How well do first-principles methods describe Th2In (I4/mcm)?

### Lattice constant c
| source | value | notes |
|---|---|---|
| lab | 6.113 Å | CuAl2 type |
| DFT-r2SCAN | 6.002 Å | calculated |

### Lattice constant a
| source | value | notes |
|---|---|---|
| lab | 7.787 Å | CuAl2 type |
| DFT-r2SCAN | 7.84 Å | calculated |